Simulation summary

Crystal, Space group, Case, Method, Remark, Result, measured
BaO6Br2, C2/c, -, r²SCAN+rVV10, doubtful: it relaxed to a cell whose proportions differ from the given one's by over 8%, calculated widest DOS gap near the Fermi level EF 4.733 eV; calculated E_gap (HOMO-LUMO) 4.733 eV, -
CdS, Pmmn, "As substituting for S (site 1 of 2), 1 in 12", DFT-LDA, "doubtful: the moment doesn't fit the electron count, so bands are partly filled on this k-mesh", calculated widest DOS gap near the Fermi level EF 0.583 eV; calculated E_gap (HOMO-LUMO) 0.000 eV, undoped CdS (P63mc): band gap 2.42 eV (bulk)
Mg3HgZn2Te6, P3m1, "point defect Va_{Zn}^{0} (site 2 of 2), cell size N_atoms = 36", N12, "doubtful: the moment doesn't fit the electron count, so bands are partly filled on this k-mesh", calculated widest DOS gap near the Fermi level EF 0.761 eV; calculated E_gap (HOMO-LUMO) 0.000 eV, -
Ag2Cr2O7, C2/m, "point defect Nb_{Cr}, 1 in every 6 substituted", r²SCAN+rVV10, "doubtful: the cells may be in different spin or electronic states, so their differences needn't come from the stated change", calculated widest DOS gap near the Fermi level EF 0.929 eV; calculated E_gap (HOMO-LUMO) 0.000 eV, -
Sn3Pt2S10, C2/m, "point defect Br_{S} (site 1 of 5), 1 in every 30 substituted", OFR2, -, calculated widest DOS gap near the Fermi level EF 1.284 eV; calculated E_gap (HOMO-LUMO) 0.000 eV, -
Rb2MnI6, Fm-3m, -, HSE06 hybrid DFT, -, calculated widest DOS gap near the Fermi level EF 2.433 eV; max. atomic spin moment ms 4.210 Bohr magnetons, -
Rb2CaNiF6, Fm-3m, "point defect Cu_{Ni}, 1 in every 4 substituted", AK13, doubtful, calculated widest DOS gap near the Fermi level EF 4.056 eV, -
BaHSI, P6_3mc, "point defect Lu_{Ba}, 1 in every 8 substituted", DFT (PBEsol), -, calculated widest DOS gap near the Fermi level EF 2.902 eV; calculated E_gap (HOMO-LUMO) 0.000 eV, -
BeHgGeSe4, I-4, -, HSE06 hybrid DFT, -, calculated widest DOS gap near the Fermi level EF 1.740 eV; calculated E_gap (HOMO-LUMO) 1.740 eV, -
Cs2CoS2F, P-3m1, "Tl substituting for Cs, 1 in 8", HSE06 hybrid DFT, -, calculated widest DOS gap near the Fermi level EF 1.908 eV; calculated E_gap (HOMO-LUMO) 1.908 eV, -
Ba2TiSnO6, Fm-3m, "point defect Ti_{i}^{0}, cell size N_atoms = 40", B3LYP, doubtful, calculated widest DOS gap near the Fermi level EF 1.730 eV, -
AgAlS2, P3m1, "point defect In_{Ag}, 1 in every 9 substituted", r2SCAN meta-GGA, -, calculated widest DOS gap near the Fermi level EF 1.504 eV; calculated E_gap (HOMO-LUMO) 1.504 eV, "undoped AgAlS2 (chalcopyrite, I-42d): band gap 3.13 eV"